ωB97X-V gives the gas-phase oxidative addition Ru(PhEt) + Cl2 → Ru(PhEt)Cl2 (PhEt: ethylbenzene) a q_Hirshfeld(Ru) in the first reactant of 0.20 e.